With r²SCAN+rVV10, we obtain for H2 adsorbed on a full inhibitor layer of benzenethiol (bound by PhSH → C6H5S* + ½ H2; 2.0 per nm²) on clean (110) surface of tungsten (1.48 nm² cell) (remark: this method missed its lab check on layers' densities and losses) a molecular adsorption energy (negative if bound) of -0.07 eV.
Calculations on tricarbonyl(trimethylenemethane)ruthenium adsorbed on a full inhibitor layer of methanesulfonic acid (bound by MeSO3H → CH3SO3* + ½ H2; 5.6 per nm²), less one molecule per cell, on TiN (100), bare (1.78 nm² cell) with r²SCAN+rVV10 (remark: not checked against measurements; its electronic state is in doubt) yield a molecular adsorption energy (negative if bound) of -0.82 eV.
With rev-vdW-DF2//r²SCAN+rVV10, we obtain for H2 adsorbed on a full inhibitor layer of dichlorodimethylsilane (bound by SiMe2Cl2 + H* → SiC2H6Cl* + HCl; 2.8 per nm²) on amorphous SiO2 with 4.1 OH per nm² (1.45 nm² cell) (remark: r2SCAN+rVV10 missed its lab check on layers' densities and losses; one patch of a glass that a learned potential made; the slab has a lower form) a molecular adsorption energy (negative if bound) of -0.08 eV.
Calculations on (cyclopentadienyl)trimethoxohafnium adsorbed on a full inhibitor layer of acetic acid (bound by AcOH + OH* → C2H3O2* + H2O; 6.7 per nm²) on amorphous HfO$_2$ with 6.7 OH per 100 Å² of surface (1.19 nm² cell) with HSE06-D3(BJ)//r²SCAN+rVV10 (remark: not checked against measurements; one patch of a glass that a learned potential made) yield a molecular adsorption energy (negative if bound) of -0.85 eV.
Calculations on MoCl5 adsorbed on 0.25 ML O(hcp)/Ru(0001) in the (2×2) phase (1.01 nm² cell) with rev-vdW-DF2//r²SCAN+rVV10 (remark: not checked against measurements) yield a molecular adsorption energy (negative if bound) of -3.58 eV.
Calculations on bis(cyclopentadienyl)cobalt adsorbed on clean (110) surface of molybdenum (1.12 nm² cell) with optB88-vdW//r²SCAN+rVV10 (remark: not checked against measurements; crowded by its periodic images; the adsorbed molecule has a nearly broken bond) yield a molecular adsorption energy (negative if bound) of -4.03 eV.
With HSE06-D3(BJ)//r²SCAN+rVV10, we obtain for bis(cyclopentadienyl)ruthenium adsorbed on (0001)-oriented β-Si$_3$N$_4$ surface functionalized with chlorine at 6.0 atoms/nm² and NH at 6.0 groups/nm² (1.50 nm² cell) (remark: not checked against measurements) a molecular adsorption energy (negative if bound) of -0.51 eV.
With HSE06-D3(BJ)//r²SCAN+rVV10, we obtain for tricarbonyl(trimethylenemethane)ruthenium adsorbed on a full inhibitor layer of aniline (bound by aniline + OH* → C6H6N* + H2O; 2.7 per nm²), less one molecule per cell, on amorphous MoO3 with 4.1 OH per nm² (a model of molybdenum's native oxide) (1.46 nm² cell) (remark: not checked against measurements; one patch of a glass that a learned potential made) a molecular adsorption energy (negative if bound) of -1.09 eV.
With optB88-vdW//r²SCAN+rVV10, we obtain for H2 adsorbed on amorphous WO3 with 4.1 OH per nm² (a model of tungsten's native oxide), carrying the product of O-H* + Ru(cymene)(chd) → O-Ru(chd)(cymene·H)* (1.46 nm² cell) (remark: not checked against measurements; one patch of a glass that a learned potential made) a molecular adsorption energy (negative if bound) of -0.10 eV.
With optB88-vdW//r²SCAN+rVV10, we obtain for dicobalt hexacarbonyl tert-butylacetylene adsorbed on a full inhibitor layer of aniline (bound by aniline → C6H6N* + ½ H2; 5.4 per nm²) on clean (111) surface of copper (1.48 nm² cell) (remark: not checked against measurements) a molecular adsorption energy (negative if bound) of -0.89 eV.
Calculations on MoCl5 adsorbed on a full inhibitor layer of (dimethylamino)dimethyl(3,3,3-trifluoropropyl)silane (bound by SiMe2(C2H4CF3)(NMe2) + H* → SiC5H10F3* + C2H7N; 1.8 per nm²) on amorphous Al$_2$O$_3$ with 7.2 OH per 100 Å² of surface (1.11 nm² cell) with HSE06-D3(BJ)//r²SCAN+rVV10 (remark: not checked against measurements; one patch of a glass that a learned potential made; the slab has a lower form) yield a molecular adsorption energy (negative if bound) of -0.89 eV.
With r²SCAN+rVV10, we obtain for H2 adsorbed on Si(100)-(2×1), with one H on each dimer atom, carrying the product of Si-H* + Mo(NMe2)4 → Si-Mo(NMe2)3* + HNMe2 (1.18 nm² cell) (remark: not checked against measurements; the precursor's own reaction is doubtful) a molecular adsorption energy (negative if bound) of -0.30 eV.
Calculations on H2 adsorbed on wurtzite CoO(0001) with 5.7 bridging OH per nm² (a model of cobalt's native oxide), carrying the product of RuCp2 → C10H9Ru* + H* (by C-H scission, and then H2O leaves to the gas, taking the surface's OH with it) (1.40 nm² cell) with rev-vdW-DF2//r²SCAN+rVV10 (remark: not checked against measurements; the precursor's own reaction is doubtful; this method nearly closes the oxide's gap) yield a molecular adsorption energy (negative if bound) of -0.07 eV.
With optB88-vdW//r²SCAN+rVV10, we obtain for tetrakis(dimethylamido)hafnium adsorbed on a full inhibitor layer of butylphosphonic acid (bound by BuPO3H2 → PC4H10O3* + ½ H2; 4.8 per nm²) on bare Pt(111) (1.67 nm² cell) (remark: not checked against measurements) a molecular adsorption energy (negative if bound) of -1.38 eV.